DFT results

amorphous In-Ga oxide (In:Ga = 2:1), In atom (bonded to 5 O; 2.57 Å from the defect) at interstitial H (charge -1; as a hydroxyl; nearest metals Ga at 2.5 Å, In at 2.6 Å, In at 2.7 Å, Ga at 2.8 Å and In at 3.5 Å) by LAK on r2SCAN geometries (remark: such values missed their lab check, which had only other elements; a learned potential made the glass; it may ionize in a larger cell; metals trap two of the electrons, and in HSE06 such forms are almost never as stable as charge +1) -> nuclear quadrupole interaction constant C_Q(¹¹⁵In) -194 MHz
amorphous In-Zn oxide (In:Zn = 2:1), In atom (bonded to 5 O; 2.67 Å from the defect) at interstitial H (charge -1; as a hydroxyl; nearest metals Zn at 2.5 Å, Zn at 2.6 Å, Zn at 2.6 Å, In at 2.7 Å and In at 2.8 Å) by r2SCAN (remark: such values missed their lab check, which had only other elements; a learned potential made the glass; it may ionize in a larger cell; metals trap two of the electrons, and in HSE06 such forms are almost never as stable as charge +1) -> nuclear quadrupole interaction constant C_Q(¹¹⁵In) -123 MHz, ηQ 0.60